Simulation summary

tetragonal Cu$_4$Ti$_3$ (I4/mmm, No. 139), +2% biaxial strain in the (001) plane by PBEsol+SOC → calculated band gap 0.0 eV